DFT results

* STF-type SiO₂ (330 K, 1.5 bar): PBE-D3(BJ) energy above the quartz form 10.8 kJ/mol per T